Calculated properties

| crystal | system | theory | remark | Bader charge of Ir (ground state) [e] | Bader charge of Ir (with the core hole, counting its charge) [e] |
|---|---|---|---|---|---|
| clean Ir(111) | surface Ir atom (bonded to 9 Ir, and to Ti of the adsorbate; level with the adsorbate-free surface's top heavy atom; one of 2 alike) beside reacted TiI4 (split into I2Ti (on Ir) and 2 × I (on Ir)), θ = 0.98 nm⁻² | r2SCAN on r2SCAN+rVV10 geometries | other products may be lower | -0.33 | -0.45 |